First-principles data

DFT-r2SCAN gives W substituting for Ga near the a-SiO₂/a-InGaZnO₄ interface (2.7 Å into the amorphous InGaZnO4 from interface 1) (remark: one site in one model; shallow levels aren't counted; includes a wider rearrangement of the stack) an equilibrium charge state over the entire bandgap of amorphous InGaZnO₄ of 3 e.
HISS gives an O vacancy near the interface of amorphous Al2O3 on amorphous InGaZnO4 (1.2 Å into the amorphous Al2O3 from interface 1, at a site bonded to 2 Al + 1 Ga) (remark: one site in one model; shallow levels aren't counted; includes a wider rearrangement of the stack; a lower structure may be missing) an equilibrium charge state over the entire bandgap of amorphous InGaZnO₄ of 2 e.